We ran HSE on a substitutional F dopant in diamond-cubic germanium and found that its transition level above valence band (+1/0) is 0.20 eV, its transition level below conduction band (+1/0) is 0.57 eV, its transition level above valence band (0/-1) is 0.37 eV and its transition level below conduction band (0/-1) is 0.39 eV. When CsHgFe2Cl8 (C2, No. 5) is calculated with r²SCAN, the Curie temperature is 48 K, the mean field temperature is 78 K, the Curie Weiss temperature is 78 K, the magnon bandwidth is 16 meV, the spin wave stiffness is 29 meV Å² and the exchange stiffness is 0.30 pJ/m.